Compound  Symmetry  Case  Method  Remark  Shortest P–C separation, defect charge +3 [angstrom]  Shortest P–C separation, defect charge +2 [angstrom]  Shortest P–B separation, defect charge 0 [angstrom]  Shortest P–B separation, defect charge -1 [angstrom]  Shortest P–B separation, defect charge -3 [angstrom]
tetraboron carbide (B4C)  No. 8  P_i center  DFT-HSE06  this charge state isn't settled  1.65  1.82  1.83  1.82  1.81